Simulation summary

Crystal  Space group  System  Method  Remark  Result
hydroxylated monoclinic HfO2 (-111) facet with 2.3 terminal OH and 2.3 μ-OH groups per nm²  -  Hf atom (in C4H13HfN2; bonded to H and 2 N, and to 2 O of the surface) of the adsorbed product of the step O-Hf(NMe2)3* → O-HfH(NMe2)2* + MeN=CH2 (earlier: Hf(NMe2)4 binds at O-H and loses NMe2 as HNMe2), θ = 0.76 nm⁻²  HSE06 ΔSCF on r2SCAN+rVV10 geometries  its lab check passed, but had no case like this; the product may have lower forms; less sure for a transition metal in a compound  Hf 4f7/2 chemical shift referenced to the substrate's own Hf 4f7/2 line -0.75 eV
W(110) (clean surface)  -  reaction [C2H3O2]* + Hf(OiPr)4 → OiPr* + [C2H3O2]Hf(OiPr)3* (Hf(OiPr)4 = tetraisopropoxohafnium) at a full inhibitor layer of acetic acid (bound by AcOH → C2H3O2* + ½ H2; 7.4 per nm²), less one molecule per cell,, 1.48 nm² supercell, gas pressure 10 Pa  transition-state theory on optB88-vdW//r2SCAN+rVV10  not checked against measurements; from a constrained structure, not a true saddle; with estimated vibrations  common logarithm of the forward reaction rate coefficient (per second, from the adsorbed state) at 250 °C -33.4
polar orthorhombic (Pca21) ZrO2 with Sc on 6.25% of the cation sites and compensating vacancies on 1.56% of the O sites  -  (111) film at +1% biaxial strain, one quasi-random Zr30Sc2O63 cell  DFT (LDA)  not checked against measurements  a-axis lattice constant 5.220 Å; cell parameter b 5.029 Å; c lattice parameter 5.064 Å
Y–O bond cleavage in YCl2(H2O)-OY(OH)2(H2O) (a cluster model of Y2O3) by HF2⁻ in aqueous solution  -  3 additional explicit H₂O, etchant at 1 mol L⁻¹, path starting with binding of the new group at the metal center  LC-ωPBE-D3(BJ)/SMD//B3LYP-D4  this method missed its lab check; the change with temperature is unreliable; the metal has fewer neighbors than in many solids, so may react far more easily than its film; the metal may hold too few waters; ωB97M-V's barriers on metals are below measured ones; forms with a further bridge, which can be much lower, were left out  log10(k_Eyring/s⁻¹) per bond at 80 °C with 1 mol/L etchant 5.7
missing oxygen atom in the amorphous Ga2O3 network  -  mean over 26 sites with 3 Ga around the O site, Fermi level at the conduction band minimum, against ½O2  DFT-HSE06  a learned potential made the glass; not checked against measurements  formation energy of the defect in the 0 charge state 3.98 eV
B20 ruthenium monosilicide  -  interstitial fluorine atom (F_{i})  DFT-HSE06  a lower state may be missing; a further charge may be stable; this method missed its lab check  max. stable charge state q 1 e; lowest charge state that is stable 0.00 e
Al5W  P6322  W on Al's site paired with one Al vacancy  RPBE  the same calculation in r2SCAN missed its lab check on diffusion in compounds  E_f,eff (300 °C, stoichiometric composition) 2.71 eV
reaction Ni(PF3)4(g) + 2 SiH3Cl(g) → NiSi2(s) + 4 PF3(g) + 2 H2(g) + 2 HCl(g)  -  -  rev-vdW-DF2  this method missed its lab check, putting depositions too far uphill  electronic energy of reaction 1.98 eV; thermodynamic driving force as ΔG of reaction at 200 °C, each gas at 1 bar -1.58 eV; thermodynamic driving force as ΔG of reaction at 300 °C, each gas at 1 bar -2.25 eV; thermodynamic driving force as ΔG of reaction at 400 °C, each gas at 1 bar -2.92 eV